{"compound": "Cs₂UI₆", "space_group": "P-3m1", "method": "HISS", "remark": "doubtful", "computed E_g [eV]": 3.3}
{"compound": "Sn₄GeS₄Se₆", "space_group": "Cm", "system": "atomically thin sheet, 2 layers", "method": "r2SCAN+D3(BJ)", "computed E_g [eV]": 0.9}
{"compound": "Sc₄S₅Se(0 1 0) surface", "space_group": "C2/m", "system": "7.4 Å film", "method": "PBEsol", "computed E_g [eV]": 1.4}
{"compound": "YNiAl4Ge2", "space_group": "R-3m", "system": "(11-20) surface, 10.2 Å film", "method": "BEEF-vdW", "computed E_g [eV]": 0.0}
{"compound": "MgCd₂S₂Se", "space_group": "Cm", "method": "LDA", "computed E_g [eV]": 1.0}
{"compound": "Na₃HoCl₆(0 1 0) surface", "space_group": "P2₁/c", "system": "3.6 Å film", "method": "HSE03", "computed E_g [eV]": 3.6}
{"compound": "Ba₂TiMnSe₆", "space_group": "P-3m1", "method": "LAK", "computed E_g [eV]": 0.0}
{"compound": "Ta₃RhPt₂", "space_group": "P4/mmm", "method": "HISS", "computed E_g [eV]": 0.0}
{"compound": "potassium hexafluorozirconate(1 1 0) surface", "space_group": "C2/c", "system": "11.3 Å film", "method": "HISS", "computed E_g [eV]": 9.0}
{"compound": "barium cobaltite", "space_group": "Cmcm", "method": "r2SCAN+rVV10", "computed E_g [eV]": 0.4}
{"compound": "Hf₅Co₄Pd(1 0 1) surface", "space_group": "P4/mmm", "system": "9.2 Å film", "method": "HSE06", "computed E_g [eV]": 0.0}
{"compound": "Sn₂CdSeTe₂", "space_group": "C2", "method": "HSE06", "computed E_g [eV]": 0.0}
{"compound": "LaCuO3", "space_group": "Pbcm", "system": "(110) surface, 7.6 Å film", "method": "PBEsol", "computed E_g [eV]": 0.5}
{"compound": "pyrite-type iron ditelluride", "method": "r2SCAN+rVV10", "computed E_g [eV]": 0.0, "experiment": "FeTe2 (Pnnm): band gap = 0.92 eV (thermal gap)"}
{"compound": "CsRb₂TcO₄", "space_group": "I-42m", "method": "LDA", "computed E_g [eV]": 0.5}
{"compound": "BiGaSe3", "space_group": "P21/m", "method": "PBEsol", "computed E_g [eV]": 0.4}
{"compound": "Sn3ZnO4", "space_group": "Amm2", "system": "sheet, 3 layers", "method": "LDA", "computed E_g [eV]": 1.1}
{"compound": "KCl3", "space_group": "P-1", "system": "(001) surface, 15.2 Å film", "method": "HSEsol", "computed E_g [eV]": 3.7}
{"compound": "MgFeIr₂(1 1 0) surface", "space_group": "Fm-3m", "system": "6.4 Å film", "method": "PBEsol", "computed E_g [eV]": 0.0}
{"compound": "La₂Cu₂Al₃Ga₃", "space_group": "C2", "method": "HSE06", "computed E_g [eV]": 0.0}
{"compound": "CsRbHOCl", "space_group": "Cm", "method": "HSE06", "computed E_g [eV]": 4.7}
{"compound": "MgAg₂GeO₄", "space_group": "I-4", "method": "TASK", "computed E_g [eV]": 1.6}
{"compound": "BaZn2Al5", "space_group": "Immm", "system": "(100) surface, 6.3 Å film", "method": "PBEsol", "computed E_g [eV]": 0.0}
{"compound": "Ca2BiF", "space_group": "P21/c", "system": "(001) surface, 10.3 Å film", "method": "HSE06", "computed E_g [eV]": 2.1}
{"compound": "Ba2Zn2SiSn", "space_group": "P-6m2", "method": "HISS", "computed E_g [eV]": 0.0}
{"compound": "Sc4AsPSb2", "space_group": "P4/mmm", "method": "HSE06", "computed E_g [eV]": 0.0}
{"compound": "SrAsH(1 1 0) surface", "space_group": "P2₁/m", "system": "9.5 Å film", "method": "HISS", "computed E_g [eV]": 1.9}
{"compound": "RuIr₈(1 1 0) surface", "space_group": "I4/mmm", "system": "5.7 Å film", "method": "PBEsol", "computed E_g [eV]": 0.0}
{"compound": "WReS₃Se", "space_group": "Cm", "system": "atomically thin sheet, 2 layers", "method": "HSE06+D3(BJ)", "computed E_g [eV]": 0.0}
{"compound": "Zr2S", "space_group": "P-3m1", "system": "(11-20) surface, 14.1 Å film", "method": "r2SCAN", "computed E_g [eV]": 0.0}
{"compound": "FeIr2Rh", "space_group": "Pmm2", "method": "HSE06", "remark": "not the ground state", "computed E_g [eV]": 0.0}
{"compound": "TaCuZn₂(1 1 0) surface", "space_group": "P4mm", "system": "5.9 Å film", "method": "HISS+SOC", "computed E_g [eV]": 0.0}